1. Ni2In-type calcium difluoride (No. 194): r2SCAN net moment 0.00 μB/atom